compound; system; theory; remark; isotropic ⁹³Nb hyperfine coupling a [MHz]; axial ⁹³Nb hyperfine coupling b (A∥ = a + 2b) [MHz]
monoclinic HfO2; Nb–Ca defect pair (Nb_{Hf}–Ca_{Hf}), charge 0, spin 1/2, about C1 symmetry, nucleus: Nb with 7 O at 1.86 to 2.32 Å, part of the defect, 3.73 Å from the atom with the most spin; HSE06; "transition-metal guests' couplings missed their lab check; this charge is never the stable one"; -0.81; -0.23